Calculated properties

| compound | space group | case | experiment | method | result |
|---|---|---|---|---|---|
| GaCoCe | Pnma, orthorhombic | - | - | r²SCAN | formation energy per atom -0.43 eV per atom |
| CrB-type calcium monosilicide(010) slab | - | - | - | RPBE | ΔE_N (RPBE) -0.43 eV |
| RuCoP2(101) slab | Pmn21, orthorhombic | sites: 1 | - | RPA, on RPBE's structures | adsorption energy ΔE_ads of H at the random-phase approximation (RPA) level -0.17 eV |
| cadmium(II) selenide | C2/m, monoclinic | spin-restricted | CdSe (P63mc): band gap 1.7 eV (bulk), density 5.74 g/cm³ (300 K) | HSE | theoretical min. direct gap 0.86 eV; crystal density 6.87 g cm⁻³ |
| Sn7CrSr8O24(10-1) slab | P-1, triclinic | - | - | r²SCAN | specific surface energy 1.38 J/m² |
| Pd3W | P63/mmc, hexagonal | spin-restricted | - | r²SCAN | bulk modulus K 241 GPa |
| LuN3H6 | R-3c, rhombohedral | - | - | HSE | magnetization M 0.00 μB/atom |
| cubic vanadium(IV) carbide | - | H at an interstitial site | - | GGA-PBEsol | H–host binding energy for a single guest atom -1.60 eV; ΔV on adding one H atom 3.0 Å^3; ΔM_tot of the cell on adding one H atom 0.00 μB |